{"compound": "monoclinic HfPt2S3Se3", "space_group": "Cm", "method": "rVV10", "me* [mₑ]": 0.41}
{"compound": "monoclinic La2TeSeS", "space_group": "P2/m", "method": "LDA", "remark": "doubtful: it includes the strain energy of another functional's geometry", "excess enthalpy over a mechanical mixture of R-3m La2Te2S and R-3m La2Se2S [meV per atom]": 2.151}
{"compound": "orthorhombic SrCuO2", "method": "HISS", "largest on-site spin moment [μ_B]": 0.767}
{"compound": "rhombohedral tungsten diboride", "space_group": "R-3m", "method": "r²SCAN", "unit cell dimension a [Å]": 3.008, "unit-cell parameter c [Å]": 20.96, "density [g/cm^3]": 12.46, "average distance from each atom to its closest neighbor [Å]": 1.934, "lab value": "WB2 (hexagonal): density 12.75 g/cm³"}
{"compound": "orthorhombic Rh5Sn3", "space_group": "Cmmm", "method": "rev-vdW-DF2", "remark": "doubtful: it includes the strain energy of another functional's geometry", "formation energy per atom [eV per atom]": -0.4}
{"compound": "rhombohedral Ga3YN4", "space_group": "R3m", "method": "r²SCAN+D3(BJ)-ATM", "lowest zone-center optical phonon frequency (negative if imaginary) [cm⁻¹]": 40.41, "average ε∞": 6.275, "zero-frequency electronic refractive index (directional average)": 2.505}
{"compound": "hexagonal Nb4Cu3", "space_group": "P6/mmm", "method": "r²SCAN", "unit cell dimension a [Å]": 4.944, "unit-cell parameter c [Å]": 5.026, "density [g/cm^3]": 8.777, "average distance from each atom to its closest neighbor [Å]": 2.564}
{"compound": "cubic BeCd3S4", "space_group": "P-43m", "method": "DD-RSH-CAM", "calculated E_gap [eV]": 3.2}
{"compound": "orthorhombic scandium monogermanide", "space_group": "Cmcm", "method": "PET-OMAD-S (machine-learned potential)", "lowest zone-center optical phonon frequency (negative if imaginary) [cm⁻¹]": 108.0}
{"compound": "orthorhombic In3GaP2As2", "space_group": "Amm2", "system": "+1.12% shear strain between [100] and [010]", "method": "RS-DDH", "calculated lowest direct bandgap [eV]": 0.601}
{"compound": "tetragonal HfZrGe2As2", "space_group": "P4mm", "method": "LAK", "volume per atom [A^3/atom]": 19}
{"compound": "cubic ZrPtZnIn", "space_group": "F-43m", "method": "PBEsol", "θD from the mean sound velocity [K]": 237.3}
{"compound": "Li2Hg2PSb", "space_group": "R3m", "system": "-1% uniaxial strain along [1-100]", "method": "PBEsol", "density of states within about 0.2 eV of the Fermi energy [states/eV per atom]": 0.098, "ΔE vs. the undeformed cell [meV per atom]": 0.358, "uniaxial stress σ (positive in tension) [GPa]": -0.533}
{"compound": "cubic TaRu2In", "space_group": "Fm-3m", "method": "revTPSS", "density of states within about 0.2 eV of the Fermi energy [states/eV per atom]": 0.141}
{"compound": "rhombohedral BaSrPCl", "space_group": "R3m", "method": "PBEsol", "me* [mₑ]": 0.46}
{"compound": "orthorhombic ordered NbW0.5Mo4.5", "space_group": "Immm", "method": "r²SCAN", "volume per atom [A^3/atom]": 16}